First-principles data

Calculations on the Cr-Zn compound Cr2Zn in I4/mmm with LDA (remark: not the ground state; doubtful) yield a volume of 11.7 Å³ per atom.